Simulation summary

AlCuGeSe₄ [I4̄] / r2SCAN+rVV10 with independent particles and HSE06's gap, at 589 nm / birefringence at 589 nm (if below the direct band gap) 0.187 / n at 589 nm (for ħω < direct E_g) 3.28
Co₄Fe₅(3 0 1) surface [I4/mmm] / r2SCAN meta-GGA / γ_surf 2.64 J/m²
CrB-type PtZr(1 3 1) surface / r2SCAN+rVV10 / γ_surf 2.22 J/m²
MgAl2SiN4 [Pmn21] / r2SCAN meta-GGA / ε_s 8.2
BeGeAsP(1 0 0) surface [Cc] / r2SCAN+rVV10 (remark: may be polar) / γ_surf 1.36 J/m²
Ti₅HgS₈ [C2/m] / r2SCAN+rVV10 / ΔE_f -1.49 eV/atom
breyite (CaSiO₃) [P1̄], (0 0 1) facet / r2SCAN meta-GGA / γ_surf 0.50 J/m²
Ag₂BaO₂ [I4₁/amd] / r2SCAN meta-GGA / ΔE_f -1.28 eV/atom
HfMgN₂ [I4₁/amd] / derived from AMSET without the carriers' screening of phonons (r2SCAN's bands fitted to HSE06's, with spin-orbit coupling), and from the phonons' Boltzmann equation (r2SCAN) / maximum n-type thermoelectric figure of merit at 600 K (κ_L scaled from 300 K) 0.0345
BaSn2S3 [P21/m], (101) surface / r2SCAN+rVV10 / γ_surf 0.46 J/m²
CaInO₄B [Pnma] / r2SCAN meta-GGA / shear modulus G 50 GPa / Young's modulus 132 GPa
ScSe₅(0 1 0) surface [Cmcm] / r2SCAN+D4 / workfunction 5.73 eV